Calculated properties

tetragonal PN4H8I [#125] by r²SCAN + SOC → VB spin splitting 0.00 meV, coefficient α of the SOC-induced valence-band spin splitting 0.00 eV Å, spin splitting Δ_CB 0.00 meV, conduction-band spin-splitting coefficient α 0.00 eV Å
Cu2S [P43212] by r²SCAN + SOC → VB spin splitting 10 meV, spin splitting Δ_CB 0.00 meV, conduction-band spin-splitting coefficient α 0.05 eV Å
monoclinic Li3Ca2TaSe6 [#12] by r²SCAN + SOC → VB spin splitting 0.00 meV, coefficient α of the SOC-induced valence-band spin splitting 0.00 eV Å, spin splitting Δ_CB 0.00 meV, conduction-band spin-splitting coefficient α 0.00 eV Å
rhombohedral SrAgTeBr [#166] by r²SCAN + SOC → VB spin splitting 0.00 meV, coefficient α of the SOC-induced valence-band spin splitting 0.00 eV Å, spin splitting Δ_CB 0.00 meV, conduction-band spin-splitting coefficient α 0.00 eV Å
monoclinic RbTlS3 [#4] by r²SCAN + SOC → VB spin splitting 33 meV, coefficient α of the SOC-induced valence-band spin splitting 0.10 eV Å, spin splitting Δ_CB 4 meV
ZnSnP2O7 [P-1] by r²SCAN + SOC → VB spin splitting 0.00 meV, coefficient α of the SOC-induced valence-band spin splitting 0.00 eV Å, spin splitting Δ_CB 0.00 meV, conduction-band spin-splitting coefficient α 0.00 eV Å
rhombohedral ordered K0.625Na0.375Br [#166] by r²SCAN + SOC → VB spin splitting 0.00 meV, coefficient α of the SOC-induced valence-band spin splitting 0.00 eV Å, spin splitting Δ_CB 0.00 meV, conduction-band spin-splitting coefficient α 0.00 eV Å
orthorhombic LiSCN [#62] by r²SCAN + SOC → VB spin splitting 0.00 meV, coefficient α of the SOC-induced valence-band spin splitting 0.00 eV Å, spin splitting Δ_CB 0.00 meV, conduction-band spin-splitting coefficient α 0.00 eV Å
Cs2LiAs [Cmcm] by r²SCAN + SOC → VB spin splitting 0.00 meV, coefficient α of the SOC-induced valence-band spin splitting 0.00 eV Å, spin splitting Δ_CB 0.00 meV, conduction-band spin-splitting coefficient α 0.00 eV Å
monoclinic Al8O5(BO4)(BO3)3 [#12] by r²SCAN + SOC → VB spin splitting 0.00 meV, coefficient α of the SOC-induced valence-band spin splitting 0.00 eV Å, spin splitting Δ_CB 0.00 meV, conduction-band spin-splitting coefficient α 0.00 eV Å
orthorhombic Rb3InBi2 [#72] by r²SCAN + SOC → VB spin splitting 0.00 meV, coefficient α of the SOC-induced valence-band spin splitting 0.00 eV Å, spin splitting Δ_CB 0.00 meV, conduction-band spin-splitting coefficient α 0.00 eV Å
monoclinic Na2ZnGe2S6 [#9] by r²SCAN + SOC → VB spin splitting 0.00 meV, spin splitting Δ_CB 1 meV